Computed values

With LC-ωPBE-D3(BJ)/SMD//B3LYP-D4, we obtain for the aqueous cleavage of the In-O bond of In(OH)2(H2O)-OIn(OH)2(H2O) (a cluster model of In2O3) by HF (3 further explicit waters, etchant at 1 mol/L, a path on which the metal first binds the new group) (remark: this method missed its lab check; the metal has fewer neighbors than in many solids, so may react far more easily than its film; the metal may hold too few waters; ωB97M-V's barriers on metals are below measured ones; forms with a further bridge, which can be much lower, were left out) an effective activation Gibbs energy at 25 °C (maximum rise above the lowest preceding minimum, reactants included) of 37.0 kJ mol⁻¹ and a decadic logarithm of the Eyring–Polanyi rate per bond in s⁻¹ at 25 °C with etchant at 1 mol dm⁻³ of 6.3. With r²SCAN, we obtain for an O atom (bonded to 3 Ga and 1 Zn; 2.39 Å from the defect) at an O vacancy (charge 0; the missing O was bonded to 3 Ga; nearest metals Ga at 1.5 Å, Ga at 1.6 Å, Ga at 2.8 Å, Ga at 3.1 Å and Ga at 3.7 Å) in a-Ga-Zn-O (cation ratio Ga:Zn = 5:1) (remark: such values missed their lab check; a learned potential made the glass) a C_Q (e²qQ/h) of ¹⁷O of 4.79 MHz and a quadrupolar asymmetry of 0.44. Calculations on the gas-phase oxidative addition Ir(MeC(NMe)2)(CO) + CH<sub>3</sub>CH<sub>2</sub>I → Ir(MeC(NMe)2)(C<sub>2</sub>H<sub>5</sub>)I(CO) (Me-amd: N,N'-dimethylacetamidinate) with PBE0-D3(BJ)//ωB97X-D3(BJ) (remark: the same calculation in ωB97M-V missed its lab check on activation energies; backside and radical paths weren't searched) yield an activation enthalpy at 298 K relative to the separated reactants on the singlet surface of -65.0 kJ mol⁻¹. With r²SCAN on r²SCAN+rVV10 geometries, we obtain for the reaction Zn-O + H2O → Zn-OH + H-O of one molecule with one Zn-O bond in amorphous-phase ZnSnO<sub>3</sub> (mean value for 3 representative bonds) (remark: the same calculation in r2SCAN+rVV10 missed its lab check on reaction energies; a learned potential made the glass; the search is unsure in glasses with a metal; the search may have missed a lower form; at some sites the energy may include a settling of the glass) a net reaction energy E<sub>rxn</sub> (reference: molecule in vacuum and empty glass matrix, negative values favorable) of 1.21 eV. With PBEsol on r²SCAN geometries, we obtain for an Nb atom inserted into amorphous W<sub>39</sub>Si<sub>23</sub>N<sub>38</sub> (largest interstitial voids as initial sites, relaxed, arithmetic mean over sites) (remark: the same calculation in r2SCAN missed its lab check; a learned potential made the glass; the glass settled further at some sites; other atoms move most in some hops; an estimate, as the glass settled further at some sites; single hops understate the barrier to diffusion) a solution energy at the transition state of the lowest-barrier hop (bulk Nb reference) of 0.66 eV. Calculations on Si<sub>3</sub>H<sub>8</sub>(ads) → SiH<sub>3</sub>SiHSiH<sub>3</sub>(ads) + H(ads) on C54 TiSi<sub>2</sub>(111) (Si termination, N(CH<sub>3</sub>)<sub>2</sub> precoverage 3.7 nm⁻²) (simulation cell of 1.36 nm² in the surface plane) with r²SCAN+rVV10//rev-vdW-DF2 (remark: the same calculation in rev-vdW-DF2 missed its lab check on clean surfaces' barriers; an adsorbed state may be short-lived; it may split as it lands; the layer rearranges into a higher form than its reference, and a lower one may exist) yield a forward activation barrier from the adsorbed reactant of 0.54 eV. With HSE06, we obtain for a complex of indium incorporated on the hafnium sublattice and nitrogen incorporated on the oxygen sublattice in monoclinic HfO<sub>2</sub> [#14] (charge -1, spin 1/2, on the O site with 3 Hf at a mean 2.08 Å, about C1 symmetry, nucleus: N with 2 Hf at 2.10 to 2.16 Å and 1 In at 2.11 Å, part of the defect and with the most spin) (remark: this charge is never the stable one) a smallest-magnitude principal value of the ¹⁴N hyperfine tensor of -17.2 MHz, a ¹⁴N HFC principal value A<sub>ii</sub> (second largest in magnitude) of -17.9 MHz, an A(¹⁴N) principal value (largest in magnitude) of 95.7 MHz and a core-polarization correction to the ¹⁴N Fermi-contact hyperfine coupling of -38.2 MHz. Calculations on an O atom (bonded to 2 Si at 1.62 to 1.65 Å with an angle of 132°; 3.1 Å from the defect's centre; 1.5 Å into the amorphous SiO2 from the interface) at a Si dangling bond (backed by two Si and one Ge, a centre of the Pb family) (charge 0; spin moment 1 μB; 0.9 Å into the Si0.75Ge0.25 from the interface) in a stack of SiO<sub>2</sub>/Si<sub>0.75</sub>Ge<sub>0.25</sub>(001) stack with the Si<sub>0.75</sub>Ge<sub>0.25</sub> coherently strained to silicon with r²SCAN ΔSCF on HSE06 geometries (remark: atoms' shifts narrowly missed their lab check; one small model of the interface; the alloy is an ordered stand-in; the mean of any spin-split line) yield an O 1s CLS vs. the same atom with the defect absent of -0.04 eV. With r²SCAN+rVV10, we obtain for the band of the torsion of CH3 bonded to C (mixed with the motion of the slab's own bonds; one mode per cell) at the reacting site after the step N-H* + Hf(NEtMe)4 → N-Hf(NEtMe)3* + HNEtMe on 2×1-reconstructed (100) face of silicon with each row consisting of identically oriented NH<sub>2</sub>–Si–Si–H dimers (lateral cell size 1.2 nm²) (remark: not checked against measurements; the product may have lower forms; less sure, as it couples to atoms that were held) an infrared band strength per cell for out-of-plane polarisation of 0.2 km/mol. With DD-r²SCAN, we obtain for a complex of silicon on the carbon site and a carbon vacancy defect in 4H-SiC (ground-state configuration in each charge state) (remark: its two charges lie on unlike sites or axes; not checked against measurements) a (+1/0) charge transition level above the VBM of 1.57 eV, a pressure coefficient of the (+1/0) charge transition level with respect to the valence band edge of -3 meV/GPa and a linear pressure coefficient of E<sub>CBM</sub> − ε(+1/0) of 6 meV/GPa. Calculations on a Ga atom (bonded to 4 O; 3.42 Å from the defect) at interstitial H (charge -1; as H on metal; nearest metals Ga at 1.6 Å, Ga at 2.1 Å, In at 3.1 Å, Ga at 3.3 Å and Ga at 3.4 Å) in amorphous indium gallium zinc oxide with an atomic ratio of In:Ga:Zn = 1:4:1 with HSE06 on r²SCAN geometries (remark: such values missed their lab check; a learned potential made the glass; usually not the lowest form at this charge; includes a lasting rearrangement of the glass; the sign means little, as η is near 1) yield a ⁷¹Ga quadrupolar coupling constant C_Q of -20.1 MHz. With r²SCAN, we obtain for an O atom (bonded to 1 In and 2 Ga; 2.90 Å from the defect) at an O vacancy holding two H (charge +2; as one H on metal and a hydroxyl; the missing O was bonded to 1 In and 2 Ga; nearest metals Ga at 1.8 Å, Ga at 1.9 Å, In at 2.5 Å, Ga at 3.2 Å and Ga at 3.6 Å) in a-In-Ga-O (cation ratio In:Ga = 1:5) (remark: not checked against measurements; a learned potential made the glass; without the cell's charged background, about 0.2 eV higher per unit of positive charge; with the core hole its sign may differ) an O 1s binding energy shift without final-state effects, relative to the O average in the defect-free film of -0.05 eV and an initial-state ΔBE(O 1s) vs. the same atom without the defect of 0.28 eV. With rev-vdW-DF2//r²SCAN+rVV10, we obtain for the reaction O(surface) + H2S(g) → S(surface) + H2O(g) on initially bare α-quartz SiO2(0001), closed by siloxane bridges, after replacing 3.5 O per nm² by S (lateral cell area of 1.44 nm²) (remark: not checked against measurements) a mean differential reaction energy over the range from zero to this coverage of 1.21 eV and a coverage-averaged reaction energy, 2.8 nm⁻² → this coverage of 0.97 eV. With DLPNO-CCSD(T)/CBS//B3LYP-D4 plus ωB97M-V/SMD solvation, we obtain for the aqueous reaction C6H5F3Si (SMILES F[Si](F)(F)c1ccccc1) + H2O → SiF3(OH) + C6H6 (SMILES c1ccccc1) (undissociated molecules at 1 mol/L in pure water, no explicit solvent) (remark: checked against only a few measurements) a Gibbs free energy change for the reaction at 25 °C of -102.2 kJ mol⁻¹. With PBEsol, we obtain for zinc at the coincidence-lattice interface between the (110) face of Mo and the (0001) face of Ti (A = 1.05 nm² per solute, coincidence lattice of 15:14 surface meshes, azimuthal rotation 0.4°, Ti strained by 1.4% and -0.6%) (remark: the same calculation in r2SCAN missed its lab check; an idealized interface, with no sites tried inside the Ti; the partner has distorted; may depend strongly on the coverage) a Rice-Wang change in work of separation per solute atom, solute on the Ti fracture surface (negative if embrittling) of 0.67 eV. Calculations on interstitial Na in luzonite Ga3AlAs4 [P-43m] (an ordered alloy, in the growth that favours it most, with chemical potentials relative to the elements of -0.63 eV for Na) with r²SCAN with HSE06 band edges + a hydrogenic model with r²SCAN's band mass (remark: a lower state may be missing; not checked against measurements) yield a formation energy at the VBM for charge state 0 of 2.16 eV.